DFT results

Task: estimate the r²SCAN result for V2Mn3Al (P-3m1).
Answer: net magnetic moment μ 0.68 μB per atom

Q: What does r²SCAN give for Zr8SnSi7 (P-1)?
A: The net magnetic moment μ is 0.00 μB per atom.